{"compound": "NiSi", "space_group": "Pnma", "system": "Ir interstitial migration, c > a > b", "method": "r²SCAN", "remark": "not checked against measurements", "migration barrier (along [010]) [eV]": 3.25, "upper bound on the migration barrier (within the (001) plane) [eV]": 3.57, "upper bound on the migration barrier (in all three dimensions) [eV]": 3.67, "solution energy at the highest saddle (against bulk Ir) [eV]": 3.43, "energy of the true interstitial above the lowest form, where it takes a host atom's site [eV]": 2.17, "migration barrier as a true interstitial, never resting on a host atom's site [eV]": 1.60}
{"compound": "diffusion of the pair of substitutional Cu and a vacancy on Al sites along the Σ5 (310)[001] symmetric tilt grain boundary in L12 Al3Sc", "method": "GGA-PBEsol", "remark": "not checked against measurements", "migration barrier (along [001]) [eV]": 1.21, "migration barrier (along [1-30]) [eV]": 2.21, "migration barrier in the easiest direction minus the bulk's [eV]": 0.05, "migration barrier in the easiest direction minus the bulk's, plus the segregation energy [eV]": -1.64}
{"compound": "diffusion of the pair of substitutional S and a vacancy on Si sites in bulk CoSi2", "method": "r²SCAN", "remark": "this method missed its lab check", "migration barrier [eV]": 2.08}
{"compound": "WC", "space_group": "P-6m2", "system": "Pt diffusion via vacancies, replacing carbon, with a carbon-site vacancy as its partner", "method": "r²SCAN", "remark": "not checked against measurements; an upper bound; activation energies built on it missed their lab check", "migration barrier (within the (001) plane) [eV]": 4.19, "upper bound on the migration barrier (in all three dimensions) [eV]": 5.02, "top of the highest hop in which the guest moves (above the lowest guest-vacancy pair) [eV]": 1.74}
{"compound": "AlSc", "space_group": "Pm-3m", "system": "Sc vacancy diffusion, diffusion of the material's own atoms", "method": "RPBE on r²SCAN geometries", "remark": "not checked against measurements; the whole cell distorts, so it may depend on the cell's size; an upper bound; activation energies built on it missed their lab check", "migration barrier (in all three dimensions) [eV]": 1.30}
{"compound": "diffusion of the interstitial C along the Σ5 (210)[001] symmetric tilt grain boundary in CsCl-type RuAl", "method": "RPBE", "remark": "not checked against measurements", "migration barrier (along [001]) [eV]": 0.74, "migration barrier (along [1-20]) [eV]": 2.17, "migration barrier in the easiest direction minus the bulk's [eV]": -0.81, "migration barrier in the easiest direction minus the bulk's, plus the segregation energy [eV]": -1.44}
{"compound": "diffusion of the pair of substitutional Ni and a vacancy on Si sites along the (114)[1-10] symmetric tilt grain boundary in C11b WSi2", "method": "GGA-PBEsol", "remark": "not checked against measurements", "migration barrier (along [1-10]) [eV]": 1.84, "migration barrier (along [22-1]) [eV]": 4.30, "migration barrier in the easiest direction minus the bulk's [eV]": 1.29}
{"compound": "Nb2N", "space_group": "P-31m", "system": "Be interstitial migration", "method": "RPBE on r²SCAN geometries", "remark": "not checked against measurements", "migration barrier (within the (001) plane) [eV]": 2.02, "migration barrier (in all three dimensions) [eV]": 2.86, "solution energy at the highest saddle (against bulk Be) [eV]": 3.96}
{"compound": "V2N", "space_group": "P-31m", "system": "Ti interstitial migration", "method": "optB86b-vdW on r²SCAN geometries", "remark": "not checked against measurements; a lower path may be missing", "migration barrier (in all three dimensions) [eV]": 1.53, "solution energy at the highest saddle (against bulk Ti) [eV]": 5.97, "migration barrier as a true interstitial, never resting on a host atom's site [eV]": 1.04}
{"compound": "anatase TiO2", "space_group": "I41/amd", "system": "S migration by the vacancy mechanism, path: the lowest for long-range travel, on O's site, paired with a vacancy of O, charge +2", "method": "HSE", "remark": "not checked against measurements", "migration barrier [eV]": 2.03}
{"compound": "AlTi2N", "space_group": "P6_3/mmc", "system": "Pt diffusion via vacancies, replacing aluminum, with an aluminum-site vacancy as its partner", "method": "optB86b-vdW on r²SCAN geometries", "remark": "not checked against measurements; activation energies built on it missed their lab check", "migration barrier (within the (001) plane) [eV]": 0.80, "top of the highest hop in which the guest moves (above the lowest guest-vacancy pair) [eV]": 0.72}
{"compound": "RuSi", "space_group": "Pm-3m", "system": "Au diffusion via vacancies, replacing silicon, with a silicon-site vacancy as its partner", "method": "RPBE on r²SCAN geometries", "remark": "not checked against measurements; activation energies built on it missed their lab check", "migration barrier (in all three dimensions) [eV]": 1.95, "top of the highest hop in which the guest moves (above the lowest guest-vacancy pair) [eV]": 1.95}